Computed values

We ran r²SCAN ΔSCF on r²SCAN+rVV10 geometries on a C atom (in C5O5W; bonded to O and W; one of 3 alike) of reacted W(CO)6 (split into C5O5W (on Ru) and CO (on Ru)) on adsorbate-free Ru(0001) (0.99 nm⁻² coverage) (remark: its lab check passed, but had no case like this; other products may be lower) and found that its carbon 1s electron binding energy below the Fermi level after calibration against a single experimental peak is 285.68 eV.
When a C atom (bonded to 3 H and Al) of intact adsorbed AlMe2Cl on bare β-Si3N4(0001) (coverage 0.67 per nm²) is calculated with PBEsol ΔSCF on r²SCAN+rVV10 geometries (remark: its lab check passed, but had no case like this; the surface is metastable, as it has a lower form; at best metastable, as a reacted form is lower), the C 1s binding energy (referenced to the vacuum level of the adsorbate-free surface, calibrated to one measured line) is 290.19 eV.
We ran r2SCAN meta-GGA on an O atom (bonded to 1 In, 1 Ga and 1 Zn at 1.81 to 2.05 Å) in amorphous 4:2:3 indium-gallium-zinc oxide (non-defective cell, melt-quench realization 6) (remark: such values missed their lab check; a learned potential made the glass) and found that its oxygen-17 quadrupolar coupling C_Q is 4.95 MHz and its EFG asymmetry parameter η is 0.60.
When La/W co-doped tetragonal HfO2 (P42/nmc) with 12.5% La and 6.25% W on the cation sites (zero pressure, one Hf26La4W2O64 SQS) is calculated with r²SCAN+rVV10 (remark: not checked against measurements; the tetragonal cell is distorted, and is tetragonal only on average), the isotropic aggregate bulk modulus, (KV + KR)/2 is 188 GPa and the Hill shear modulus, GH is 39 GPa.
We ran HSE06 hybrid DFT on Zn_Si in diamond cubic silicon (minimum-energy configuration at every charge state) and found that its principal value of the isotropic elastic dipole tensor, P, for q = -2 and EF = E_VBM (positive = expansive) is 1.4 eV.
We ran optB88-vdW//rev-vdW-DF2 on F adatom on Cu(111) (remark: the same calculation in rev-vdW-DF2 missed its lab check on binding energies) and found that its ΔG_ads (harmonic approximation, 200 °C, 10 Pa) is -3.05 eV, its ΔG_ads (harmonic approximation, 300 °C, 10 Pa) is -2.84 eV and its ΔG_ads (harmonic approximation, 400 °C, 10 Pa) is -2.63 eV.
We ran PBE0-D3(BJ) on the gas-phase reaction GeCl3(NCO) → GeCl3 + NCO and found that its initial-state Ge-N bond length for the ligand that is lost is 1.797 Å, its summed Wiberg-Mayer bond order to the departing ligand is 0.78, its relaxed force constant of the cleaved bond, before cleavage is 345 N/m, its q_Bader(LG), reactant (LG = leaving group) is -0.58 e and its non-ZPE-corrected dissociation energy to fragments in their unrelaxed geometries is 384 kJ/mol.
We ran r2SCAN meta-GGA on wurtzite-type AlN with magnesium substituted on 8.33% and zirconium on 8.33% of the cation sites ((0001) film, εxx = εyy = -2%, single SQS cell (Al40Mg4Zr4N48)) (remark: not checked against measurements) and found that its ε11^S (static, ⊥ c) is 8.39 and its static dielectric constant along c at fixed strain is 10.58.
We ran HSE06 hybrid DFT on Mo on Mg's site in MgAl2O4 spinel [Fd-3m] (remark: less sure for a partly filled d or f shell; the host's gap may be too narrow) and found that its (+4/+3) charge transition level above the VBM is 1.15 eV, its (+4/+3) charge transition level below the CBM is 6.03 eV, its (+3/+2) charge transition level above the VBM is 1.59 eV, its (+3/+2) charge transition level below the CBM is 5.59 eV, its (+2/+1) charge transition level above the VBM is 3.98 eV and its (+2/+1) charge transition level below the CBM is 3.20 eV.
We ran RPBE//rev-vdW-DF2 on CHCHCHCHCH* → CHCHCHCH* + CH* on hex. MoSi2(10-11) (Si-term.) (remark: not checked against measurements) and found that its ΔrE for separately adsorbed species is 0.16 eV.
We ran DFT (PBEsol) on the phosphorus-containing Σ = 13 (510)[001] symmetrical tilt boundary in body-centred cubic Mo (1.32 solute atoms/nm²) (remark: the same calculation in r2SCAN missed its lab check) and found that its min. E_seg, E(most stable segregation site) − E(most stable site in bulk Mo) is -2.25 eV.
When Ni4YSi [Cmmm] (upper face (110), I along [001], single grain, diffuse surfaces (p = 0), lattice parameters with a less than b) is calculated with r²SCAN + a Boltzmann size-effect model (remark: not checked against measurements; its bulk resistivity comes from a calculation that missed its lab check), the resistivity at 295 K for a film thickness of 5 nm is 25.0 uOhm cm, the resistivity at 295 K for a film thickness of 10 nm is 20.0 uOhm cm and the resistivity at 295 K for a film thickness of 20 nm is 17.3 uOhm cm.
When [Fe(H2O)6]²⁺ + C6H5N3 ⇌ [Fe(C6H5N3)(H2O)5]²⁺ + H2O in water (ligand, in any protonation state: benzotriazole) is calculated with LC-ωPBE-D3(BJ)/SMD//B3LYP-D4 with no outer waters (remark: the same calculation in ωB97M-V/SMD missed its lab check; the method's mean absolute error on like measurements is 8.8 log units), the binding constant expressed as log10 K at 25 °C is 1.0.
We ran r²SCAN+rVV10 with PBEsol's Born charges and ε∞ on Ruddlesden-Popper Ca2TiO4 ((001) film at +2% biaxial strain, space group P42/ncm, the ideal Ruddlesden-Popper cell's axes a ≤ b, single domain at 0 K and fixed strain) (remark: this method missed its lab check) and found that its effective out-of-plane k value over ±1 MV/cm is 17.8, its out-of-plane induced polarization at 1 MV/cm is 1.48 μC cm⁻² and its capacitive energy density at 1 MV/cm (E ⊥ film plane) is 0.74 J/cm³.
We ran DFT-LDA on a bilayer of GaSe-type Ga2SSe (Se-Ga-Ga-S from the bottom) on H-MoTe2 in AbA BaaB stacking (bottom-up stacking notation, uppercase anions, strained into a commensurate 1×1 cell) (remark: not checked against measurements) and found that its theoretical E_gap is 1.1 eV.
We ran PBEsol at r²SCAN's lattice on Cl on O's site next to Y on Zr's site in monoclinic ZrO2 [P21/c] (charge +4, at a 3-fold site of O, C1 symmetry) (remark: the structure may be metastable in r2SCAN; may depend on the cell's size and k-points) and found that its average distance between the defect Cl atom and 2 neighboring O atoms is 1.881 Å.